{"formula": "Cs2KInCl6", "sg": "#148", "xc": "vdW-DF3-opt1", "remark": "doubtful: the cell and its end members may not have kept one structure", "K3InCl6–Cs3InCl6 mixing energy (R-3 endmembers as reference) [meV per atom]": -35.52}